Calculated properties

compound, symmetry, system, functional, remark, result
gas-phase reaction AlClF2 → AlClF + F, -, -, PBE0-D3(BJ), not checked against measurements, reaction enthalpy at 298 K 615.3 kJ/mol; reaction entropy at 298 K and 1 bar 143 J/(mol K)
amorphous In-Ga-Zn oxide (In:Ga:Zn = 2:1:3), -, "Ga atom (bonded to 5 O; 2.66 Å from the defect) at an O vacancy holding one H (charge -1; as H on metal; the missing O was bonded to 1 In, 2 Ga and 1 Zn; nearest metals Ga at 1.3 Å, In at 1.7 Å, Zn at 2.7 Å, Ga at 3.1 Å and Zn at 3.3 Å)", r2SCAN meta-GGA, "not checked against measurements; a learned potential made the glass; metals trap two of the electrons, and in HSE06 such forms are almost never as stable as charge +1; without the cell's charged background, about 0.2 eV higher per unit of positive charge; with the core hole its sign may differ", initial-state Ga 1s binding-energy shift (relative to its element's mean in the defect-free film) -0.30 eV; initial-state Ga 1s binding-energy shift (relative to the same atom without the defect) -0.21 eV
neutral H atom interacting with a neutral Zr atom in vacuum, -, energetically most favorable electronic state identified, scalar-relativistic r2SCAN, -, energy of the next electron configuration found above the lowest (0.05 Å apart) 0.21 eV; energy of the next electron configuration found above the lowest (0.07 Å apart) 0.31 eV; energy of the next electron configuration found above the lowest (0.1 Å apart) 0.41 eV; energy of the next electron configuration found above the lowest (0.125 Å apart) 0.44 eV; energy of the next electron configuration found above the lowest (0.15 Å apart) 0.46 eV; energy of the next electron configuration found above the lowest (0.2 Å apart) 0.46 eV
"thermal ALD of IrAl on Al/Ir-terminated IrAl(110) from Ir(EtCp)(cod), then Al(CH3)2Cl, then H2", -, "doses: 10 Pa for 2 s then 100 Pa for 10 s then 100 Pa for 10 s, with 5 s purges, cod: 1,5-cyclooctadiene", a mean-field microkinetic model on r2SCAN+rVV10//rev-vdW-DF2 (worse than guessing on published processes), "this model missed its lab check; the model has no sink for the precursor's carbon, so any that stays limits growth; saturation is unsure, as dense layers rebuild the surface; no growth of IrAl; that may be false, as this functional puts deposition too far uphill; not yet steady", net Al growth per cycle (200 °C) 0.0082 atoms/nm²; net Ir growth per cycle (200 °C) 0.012 atoms/nm²; net Al growth per cycle (400 °C) 0.11 atoms/nm²; net Ir growth per cycle (400 °C) 0.00 atoms/nm²
a single Cu adatom on Mo(110) with Pd in a quarter of its top layer, -, -, r2SCAN+rVV10, this method missed its lab check on metal adatoms; the added element's arrangement is assumed, adsorption energy from the free atom (negative if bound) -3.739 eV
Ru(10-11) surface reaction C6H6* + O* → c-CCHCHCHCHCH* + OH*, -, -, optB88-vdW//rev-vdW-DF2, the same calculation in rev-vdW-DF2 missed its lab check, activation barrier from the separately adsorbed reactants 1.55 eV
the gas-phase dissociative electron attachment e⁻ + SiHMe(OEt) → SiH(OEt) + CH3⁻, -, -, r2SCAN-D4//ωB97X-D3(BJ), not checked against measurements, thermochemical threshold energy at 0 K 2.49 eV
Rh, Fm-3m, "hop of a single W impurity into an adjacent Rh vacancy, hop length 2.69 Å, hop vector (0, 0.5, 0.5) in units of the lattice vectors a, b, c", r2SCAN + a wind-force scattering model, this method missed its lab check; its sign is often wrong in transition metals, "electron-wind coefficient K, the wind's effective charge times the resistivity (negative if pushed along the electron flow) (current along the jump) 122 μΩ cm"
CoI2, C2/m, -, r2SCAN+rVV10//rev-vdW-DF2, not checked against measurements; open d shells are described poorly without a U, formation energy (from solid Co and I₂ gas) -0.47 eV per atom
"dehydrated amorphous SiO2 with strained, exposed Si sites and 1.4 free OH/nm²", -, "C atom (in C3H7Cl2Si; bonded to 2 H and 2 C) of reacted Si(nPr)Cl3 (split into C3H7Cl2Si (on O) and Cl (on Si)), adsorbed at a surface density of 0.69 × 10¹⁴ per cm²", r2SCAN ΔSCF on r2SCAN+rVV10 geometries, "its lab check passed, but had no case like this; one small patch, and a learned potential made the glass; the surface is metastable, as it has a lower form; other products may be lower", "core-level C 1s binding energy (from the vacuum level of the adsorbate-free surface, calibrated to one measured line) 290.63 eV"
Ta2C, P-3m1, "copper diffusion by exchange with a vacancy, substitutional on the Ta site, paired with V_Ta", optB86b-vdW on r2SCAN geometries, not checked against measurements, solute-vacancy binding energy (positive if they attract) 0.85 eV
low-density a-InGaZnO4 model with ρ = 5.24 g·cm⁻³, -, "O atom (bonded to 2 In and 2 Zn; 2.63 Å from the defect) at interstitial H (charge +1; as a hydroxyl; nearest metals Zn at 2.4 Å, Zn at 2.4 Å, In at 2.7 Å, In at 2.7 Å and In at 2.7 Å)", r2SCAN meta-GGA, "not checked against measurements; a learned potential made the glass; without the cell's charged background, about 0.2 eV higher per unit of positive charge; with the core hole its sign may differ", initial-state O 1s binding-energy shift (relative to its element's mean in the defect-free film) -0.15 eV; initial-state O 1s binding-energy shift (relative to the same atom without the defect) 0.30 eV
Fe, Im-3m, "N on an interstitial site at the 1/2⟨111⟩ dislocation of screw character, b = 1/2⟨111⟩, ξ ∥ ⟨111⟩, defect repeated periodically every 7.4 Å along the line", RPBE, "the same calculation in r2SCAN missed its lab check; functionals differ widely in iron; may be wrong, to judge by measurements", binding energy to the dislocation (positive if they attract) 0.43 eV
the reaction TiCp(NH)Cl* → TiCpNCl* + H* on N/Ti-terminated TiN(100), -, -, RPBE//rev-vdW-DF2, this method puts whole depositions too far uphill, reaction energy (each species adsorbed separately) 0.90 eV
the gas-phase dissociative ionization e⁻ + BBr2I → BBrI⁺ + Br + 2 e⁻, -, -, CCSD(T)//ωB97X-D3(BJ), not checked against measurements, thermochemical threshold energy at 0 K 11.08 eV
SiClF3* → SiClF2* + F* step on the Si-terminated IrSi(011) slab (axes b < a < c), -, -, optB88-vdW//rev-vdW-DF2, the same calculation in rev-vdW-DF2 missed its lab check, activation barrier from the adsorbed reactant 0.71 eV; energy of the transition state relative to the gas-phase reactant 0.32 eV
elementary step MoO(NH)(OH)* → Mo(NH)(OH)* + O* on β-Mo2N(001) (Mo/N termination), -, -, harmonic transition-state theory on r2SCAN+rVV10//rev-vdW-DF2, the same calculation in rev-vdW-DF2 missed its lab check on barriers, "log10 of the forward rate constant in s⁻¹ (200 °C) 3.8; log10 of the forward rate constant in s⁻¹ (300 °C) 5.4; log10 of the forward rate constant in s⁻¹ (400 °C) 6.5; log10 of the backward rate constant in s⁻¹ (300 °C, per site at unit coverages) 7.2"
TaN, P-6m2, Ti migration by the interstitial mechanism, r2SCAN meta-GGA, -, Bader charge of Ti (in the lowest state) 1.19 e; magnetic moment of Ti (in the lowest state) 0.0 μB; relaxation volume (in the lowest state) 26.8 Å³; shortest Ti-N distance (in the lowest state) 1.90 Å; shortest Ti-Ta distance (in the lowest state) 2.24 Å
clean α-Al2O3(0001), -, "surface Al atom (bonded to 3 O, and to C of the adsorbate; 0.3 Å above the adsorbate-free surface's top heavy atom) beside intact adsorbed Pt(MeCp)Me3, adsorbed at a surface density of 0.73 × 10¹⁴ per cm²", PBEsol ΔSCF on r2SCAN+rVV10 geometries, "its lab check passed, but had no case like this; its calibration, in a metal, may not carry over", "core-level Al 2p3/2 binding energy (from the vacuum level of the adsorbate-free surface, calibrated to one measured line) 78.05 eV"
neutral S atom interacting with a neutral Cu atom in vacuum, -, "most stable electronic state found, E = 0 for the dissociated atoms", scalar-relativistic Hartree-Fock, not checked against measurements, interaction energy (1.8 Å apart) 0.123 eV
"Si(111), with one H on each top Si atom", -, "etch step (*Si)GeH(OH)2 + HF(g) + H2O(g) → *SiH + GeHF(OH)2(g) + H2O(g) (HF breaking the last Ge-Si back bond, with H2O as the proton's relay), 1.15 nm² cell", rev-vdW-DF2//r2SCAN+rVV10, r2SCAN+rVV10 missed its lab check on barriers, "activation barrier (from the adsorbed state) 2.01 eV; transition-state energy (relative to the separated reactants) 0.90 eV; reverse barrier (from the adsorbed products) 1.71 eV; overall barrier (largest rise from any state to a later one, desorption included) 2.01 eV"
"aqueous reaction Si(NH2)(OH)2-NHSiH3 + F⁻ (Si–N cleavage, SiN_x cluster model)", -, "3 additional explicit water molecules, 1 M etchant, associative mechanism", ωB97M-V/SMD//B3LYP-D4, this method missed its lab check, "Gibbs energy of the third intermediate relative to the separated reactants (adduct, 25 °C) 44.7 kJ/mol; Gibbs energy of the product complex relative to the separated reactants (25 °C) 5.7 kJ/mol"
gaseous Ru(OH)4, -, name: tetrahydroxoruthenium, binary-encounter-Bethe (BEB) theory on Hartree-Fock orbitals with an ωB97M-V threshold, not checked against measurements; Hartree-Fock's electronic state may differ from DFT's, total electron-impact ionization cross section at 70 eV 11.0 Å²; total electron-impact ionization cross section at 100 eV 11.4 Å²; total electron-impact ionization cross section at 200 eV 9.90 Å²; total electron-impact ionization cross section at 500 eV 6.27 Å²; total electron-impact ionization cross section at 1000 eV 3.92 Å²
amorphous HfO2 film on amorphous Al2O3, -, Al atom (bonded to 4 O at 1.73 to 1.85 Å; 2.0 Å from the defect's centre; 1.4 Å into the amorphous Al2O3 from the interface) at an O vacancy (charge +2; 0.5 Å into the amorphous Al2O3 from the interface) in a stack, HSE06 ΔSCF, atoms' shifts narrowly missed their lab check; one small model of the interface; includes a wider rearrangement of the stack; the frozen core made Al's shifts 12% off in test molecules, core-level Al 2p binding-energy shift (relative to the mean line inside the amorphous Al2O3 without the defect) 0.89 eV